Ba<sub>3</sub>SnTe<sub>4</sub> (space group Pm-3m) was studied in r²SCAN, where its computed energy band gap equals 1.1 eV.
Within r²SCAN, Mg<sub>3</sub>Sc<sub>3</sub>Au<sub>2</sub> (space group P-62m) (on the lattice of Mg3Sc3Rh2) is found to have a computed energy band gap of 0.0 eV.
Fe<sub>4</sub>AlGe<sub>3</sub> (space group Im-3m) was studied in PBEsol+DMFT, where its computed energy band gap equals 0.0 eV.
Within LDA, SrAlZn<sub>2</sub>Si<sub>2</sub> (space group P-3m1) (on the lattice of SrMgZn2Si2) is found to have a computed energy band gap of 0.0 eV.
CuAl2Se3I (space group Cm) (at 2 GPa) was studied in LDA (remark: doubtful: the result may owe much to the strain of another method's geometry), where its computed energy band gap equals 1.1 eV.
Sc2NbPt6Ni3 (space group C2/m) was studied in MS-B86bl, where its computed energy band gap equals 0.0 eV.
Within rVV10, Cu<sub>3</sub>AgBr<sub>4</sub>Cl<sub>4</sub> (space group C2/m) is found to have a computed energy band gap of 0.0 eV.
BaPb<sub>3</sub>O<sub>4</sub> (space group I4mm) (-0.75% uniaxial strain along [100]) was studied in MN15, where its computed energy band gap equals 4.2 eV.
SrMnCuP<sub>2</sub> (space group I-4m2) was studied in PBEsol+DMFT (remark: not the ground state), where its computed energy band gap equals 0.0 eV.
Within HSE06, Sr<sub>6</sub>Cu<sub>2</sub>AuBi<sub>3</sub> (space group Immm) is found to have a computed energy band gap of 0.4 eV.
Ba4CaSe5 (space group R-3m) (on the lattice of Ba4CaTe5) was studied in r2SCANh, where its computed energy band gap equals 3.1 eV.
Within LDA, CsKPdCl4 (space group Pmmm) (+3% biaxial strain in the (001) plane) is found to have a computed energy band gap of 1.5 eV.